- Ga9Ru5Sr2 [I4/mmm]: r2SCAN meta-GGA density of electronic states at εF 0.39 per eV per atom
- PbAgNd [P63mc]: r2SCAN meta-GGA density of electronic states at εF 0.13 per eV per atom
- InZr6Sc [P-6m2]: r2SCAN meta-GGA density of electronic states at εF 0.49 per eV per atom
- AuVTi2 [Ama2]: r2SCAN meta-GGA density of electronic states at εF 0.63 per eV per atom
- YYb2SbO6 [P21/c]: r2SCAN meta-GGA density of electronic states at εF 0.23 per eV per atom
- Ga3Pd12Fe [P4/mmm]: r2SCAN meta-GGA density of electronic states at εF 0.75 per eV per atom
- Pd4InSb [Pnma]: r2SCAN meta-GGA density of electronic states at εF 0.25 per eV per atom
- RhEu2SbO7 [Imma]: r2SCAN meta-GGA density of electronic states at εF 0.60 per eV per atom
- Ga8Ir3Ho3 [Immm]: r2SCAN meta-GGA density of electronic states at εF 0.43 per eV per atom
- Pt2Ge3 [R-3c]: r2SCAN meta-GGA density of electronic states at εF 0.26 per eV per atom
- ZnNiHf [P-62m]: r2SCAN meta-GGA density of electronic states at εF 0.63 per eV per atom
- ZnMg2Ba [R3m]: r2SCAN meta-GGA density of electronic states at εF 0.62 per eV per atom
- AlAu2CaSi [I-4m2]: r2SCAN meta-GGA density of electronic states at εF 0.36 per eV per atom
- C18H8N4Se2Te2 [P-1]: r²SCAN+rVV10 density of electronic states at εF 0.051 per eV per atom
- Zn2Au6Pd [C2/m]: r2SCAN meta-GGA density of electronic states at εF 0.26 per eV per atom
- Cs6NbP4 [P63mc]: r²SCAN+rVV10 density of electronic states at εF 0.66 per eV per atom